Simulation summary

PBEsol predicts that monoclinic bismuth iridium oxide Bi5Ir2O12 (space group C2/m) has an incompressibility of 132 GPa.

r2SCAN predicts that tetragonal lithium copper indium selenide LiCuIn2Se4 (space group I-4) has an incompressibility of 46 GPa.